Simulation summary

At the harmonic transition-state theory on r2SCAN+rVV10//rev-vdW-DF2 level, the cleavage of one H atom from adsorbed CH3NH to form CH2NH* and H* on the Sc/Si termination of ScSi(010) (axes chosen so that c < a < b) (remark: the same calculation in rev-vdW-DF2 missed its lab check on barriers) shows a log10 of the forward rate constant in s⁻¹ at 200 °C of -0.4, a log10 of the forward rate constant in s⁻¹ at 300 °C of 1.9, a log10 of the forward rate constant in s⁻¹ at 400 °C of 3.5 and a log10 kb (s⁻¹ per site, unit coverages) at 300 °C of 6.0.